{"compound": "an In dangling bond (backed by two As and two O) near the interface of Al2O3 on In-terminated InAs(001)", "system": "1.0 Å into the InAs from interface 1, the upper cation-terminated (001) face of InAs against Al2O3, total charge 0, reaction: In-H → bare In + H in a nearby bond", "method": "HISS", "remark": "one path at one site in one model; the atom ends bonded to another, not bare; the bonds that change differ from those named; an end point may not be fully relaxed; more than one step, with one saddle converged; HSE06 and r2SCAN have different tops; not checked against measurements", "barrier height for the reverse reaction [eV]": 1.14}